Calculated properties

Compound, Space group, System, Method, Remark, Work function φ [eV]
(11-20)-oriented rhombohedral ordered Hf0.5Ti0.5H2 surface, R-3m, 8.2 Å slab, PBE, -, 3.13
C, -, "B_C in a sheet, with 1.85% boron", LDA, "doubtful: the k-mesh, or the interpolation on it, may be too coarse", 5.23